formula	symmetry	experiment	theory	result
NbRh3	Pm-3m	-	vdW-DF-cx	E_form -0.55 eV atom⁻¹
alpha-gallium(II) telluride	-	static permittivity = 10.6 (in the basal plane)	r²SCAN+D3	ε(0) 10.6